DFT results

formula; symmetry; case; theory; remark; ω_max(Γ) [1/cm]
Rb2SF4Br2; I4/mmm; constrained to the Rb2SeF4Br2 lattice; DFT (PBEsol); without LO-TO splitting; 473
Nb3N; P-6m2; constrained to the Re3N lattice; PET-MAD-S 1.6 (machine-learned potential); without LO-TO splitting; 738